First-principles data

Sc2GaAl (Cmmm, No. 65) | MACE-MPA-0 (machine-learned potential) | lowest q = 0 optical phonon frequency ν_opt (minus sign if imaginary): -74.31 cm-1
Fe3Ga (Pm-3m, No. 221), fixed Fe3Si cell | PBEsol | lowest q = 0 optical phonon frequency ν_opt (minus sign if imaginary): 214.0 cm-1
Al2SbAs (P-4m2, No. 115) | PBE | lowest q = 0 optical phonon frequency ν_opt (minus sign if imaginary): 78.80 cm-1
InBAsSb (R3m) | PET-MAD-S 1.6 (machine-learned potential) | lowest q = 0 optical phonon frequency ν_opt (minus sign if imaginary): 62.66 cm-1
B2 AuCd (Pm-3m), +0.8% biaxial strain in the (001) plane | PBEsol | lowest q = 0 optical phonon frequency ν_opt (minus sign if imaginary): 120.7 cm-1
GeSSe (P3m1, No. 156) | PBE+D3(BJ) | lowest q = 0 optical phonon frequency ν_opt (minus sign if imaginary): 29.03 cm-1
BN (P-6m2, No. 187), +1.5% isotropic strain within the (0001) plane | r2SCAN+rVV10 | lowest q = 0 optical phonon frequency ν_opt (minus sign if imaginary): 57.14 cm-1
CuBSe2 (P3m1, No. 156) | PBE | lowest q = 0 optical phonon frequency ν_opt (minus sign if imaginary): 64.25 cm-1
KHfAsCl2 (P-6m2) | PET-OMat-S (machine-learned potential) | lowest q = 0 optical phonon frequency ν_opt (minus sign if imaginary): 67.47 cm-1
Sc2InGaS6 (P-3m1) | SevenNet-l3i5 (machine-learned potential) | lowest q = 0 optical phonon frequency ν_opt (minus sign if imaginary): -83.22 cm-1
KNaH2O2 (Pm, No. 6) | MACE-MPA-0 (machine-learned potential) | lowest q = 0 optical phonon frequency ν_opt (minus sign if imaginary): 78.19 cm-1
In2PSb (P3m1, No. 156), uniaxially strained by +1% along [0001] | LDA | lowest q = 0 optical phonon frequency ν_opt (minus sign if imaginary): 36.34 cm-1
KScO2 (R-3m, No. 166), uniaxially strained by +1.5% along [1-100] | PBEsol | lowest q = 0 optical phonon frequency ν_opt (minus sign if imaginary): 124.9 cm-1
cubic WO3, uniaxially strained by +2.4% along [111] | PBEsol | lowest q = 0 optical phonon frequency ν_opt (minus sign if imaginary): -272.5 cm-1
Li2Mg2CS (P4mm, No. 99) | PBEsol | lowest q = 0 optical phonon frequency ν_opt (minus sign if imaginary): -135.7 cm-1
GaB3N2P2 (Imm2, No. 44) | PET-OMat-S+D3(BJ) (machine-learned potential) | lowest q = 0 optical phonon frequency ν_opt (minus sign if imaginary): 22.19 cm-1
RuAsSb (Pmn2_1, No. 31) | PET-OMat-S (machine-learned potential) | lowest q = 0 optical phonon frequency ν_opt (minus sign if imaginary): 95.10 cm-1
Al3GaO6 (Cm, No. 8), +1.5% isotropic strain within the (010) plane | PBE | lowest q = 0 optical phonon frequency ν_opt (minus sign if imaginary): 150.9 cm-1
Al7CCl12 (R-3, No. 148) | PET-MAD-S 1.6 (machine-learned potential) | lowest q = 0 optical phonon frequency ν_opt (minus sign if imaginary): -466.6 cm-1
S (P3_221, No. 154) | r2SCAN+D3(BJ) | lowest q = 0 optical phonon frequency ν_opt (minus sign if imaginary): 20.85 cm-1
Zn6SeS2Te3 (P31m, No. 157) | PET-OMat-S (machine-learned potential) | lowest q = 0 optical phonon frequency ν_opt (minus sign if imaginary): 45.68 cm-1
Ba2ZrTiO6 (Fm-3m, No. 225) | PBE (remark: doubtful) | lowest q = 0 optical phonon frequency ν_opt (minus sign if imaginary): 83.73 cm-1
Sc2FeAlO6 (C2/m, No. 12) | MACE-MPA-0 (machine-learned potential) | lowest q = 0 optical phonon frequency ν_opt (minus sign if imaginary): -259.9 cm-1
ScAlN2 (R-3m, No. 166) | r²SCAN | lowest q = 0 optical phonon frequency ν_opt (minus sign if imaginary): 171.5 cm-1